Crystal, Space group, Case, Method, Remark, Substitution energy [eV]
TiTaC₂, P2/m, "substitutional vanadium on the Ti site (site 2 of 2), 1 out of 6", SOGGA, doubtful: it includes the strain energy of another functional's geometry, 1.20
RbFeS₂, Immm, "substitutional Ni on the Fe site (Ni_Fe), 1 out of 8", GGA-PBEsol, -, 0.95
LaY₂In₃Te₆, C2/m, "substitutional Sb on the Te site (Sb_Te) (site 2 of 2), 1 out of 18", PET-OMat-S (machine-learned potential), -, 1.25
Ca₂MgPd₃Sb₄, P4̄m2, "substitutional Cd on the Ca site (Cd_Ca), 1 out of 8", GGA-PBEsol, -, 2.87
Cu4O3, I41/amd, "Cr substituting for Cu (2-fold site), 1 in 16", HSE, doubtful: it includes the strain energy of another functional's geometry, -0.33
Ba5V5O14, P-3m1, "Mo substituting for V (site 2 of 3), 1 in 5", DFT-LDA, doubtful: it includes the strain energy of another functional's geometry, 1.90
Ga₆P₅Sb, Cm, "substitutional In on the Ga site (In_Ga) (site 1 of 4), 1 out of 18", r²SCAN, -, 0.27
Cd5Se3Te2, Cm, "S substituting for Te (site 1 of 2), 1 in 6", r2SCAN+D4, -, -0.70
IrPtNi₂Al₄, Cm, "substitutional Pd on the Ni site (Pd_Ni) (next to 8 Al, 4 Ir, 1 Ni and 1 Pt), 1 out of 8", PET-OMat-S (machine-learned potential), -, -0.34
ε-Fe₅Al₈, -, "substitutional Pt on the Fe site (Pt_Fe) (12-fold site), 1 out of 10", GGA-PBEsol, -, -0.79
Nb4N5, I4/m, "O substituting for N (5-fold site), 1 in 20", r2SCAN+D3(BJ), -, -1.89
In₇GaP₆Sb₂, Cm, "substitutional Ge on the In site (Ge_In) (site 4 of 5), 1 out of 14", vdW-DF3-opt2, doubtful: it includes the strain energy of another functional's geometry, 0.86
VPd₂Cu, Fmmm, "substitutional Mn on the vanadium site (Mn_V), 1 out of 8", BEEF-vdW, doubtful: it includes the strain energy of another functional's geometry, -0.20
Ca₃RhZn₃, P1̄, "substitutional Ga on the Zn site (Ga_Zn) (3-fold site), 1 out of 12", GGA-PBEsol, -, -0.64
CuSnBi, F4̄3m, "substitutional Sb on the Sn site (Sb_Sn), 1 out of 8", GGA-PBEsol, -, 0.23
Mg₂Ga, P6̄2m, "substitutional Pb on the Mg site (Pb_Mg) (13-fold site), 1 out of 18", GGA-PBEsol, -, 0.49
Mn₂PtGe, P4/mmm, "substitutional In on the Ge site (In_Ge), 1 out of 8", GGA-PBEsol, -, 0.86
TaNb2Ru5, Pbam, "Ti substituting for Ta, 1 in 4", MACE-MPA-0 (machine-learned potential), -, -0.44
Cu2Sb-type manganese aluminum germanide, -, "substitutional Si on the Mn site (Si_Mn), 1 out of 8", SevenNet-l3i5 (machine-learned potential), -, 0.98
Zn₂SnSe₄, I4̄, "substitutional Pb on the Sn site (Pb_Sn), 1 out of 5", PET-OMat-S (machine-learned potential), -, 0.83
alpha-phosphorus(V) nitride, C2/c, "substitutional S on the N site (S_N) (site 3 of 3), 1 out of 30", GGA-PBEsol, doubtful: two programs disagree under PBEsol, 3.85
Pt5Cu3, P1, "Pd substituting for Pt (site 4 of 5), 1 in 15", r2SCAN+rVV10, -, 0.04
Cr3Si-type Ti₃Pt, -, "substitutional As on the Ti site (As_Ti), 1 out of 24", GGA-PBEsol, -, -0.31
ZrPd₇As₂, I4/mmm, "substitutional Nb on the Zr site (Nb_Zr), 1 out of 5", r²SCAN, -, 2.06